Ti(CH₃NCH₂)(N(CH₃)₂)Cl₂ at the Si/Ti-terminated Ti₅Si₃(0001) surface by RPBE//rev-vdW-DF2 (remark: the same calculation in rev-vdW-DF2 missed its lab check; the program warned about an electronic state; some starts fell apart, so it may be short-lived) → formation energy referenced to solid Ti and gas-phase CH₄, NH₃, HCl and H₂ 0.13 eV
CH₂ on iridium(111) with a Me-amd precoverage of 2.5 per nm², 1.61 nm² cell, Me-amd: N,N'-dimethylacetamidinate by r2SCAN+rVV10//rev-vdW-DF2 (remark: the same calculation in rev-vdW-DF2 missed its lab check on clean surfaces) → reaction energy of formation from gaseous CH₄ and gaseous H₂ 0.81 eV